Computed values

r2SCAN+D3(BJ) gives HfSSe in C2/m, no. 12 a harmonic mean of the directional hole effective masses of 0.282 m_0.

PBE gives Cd4SeS2Te in Pm, no. 6 (remark: doubtful) a harmonic mean of the directional hole effective masses of 0.500 m_0.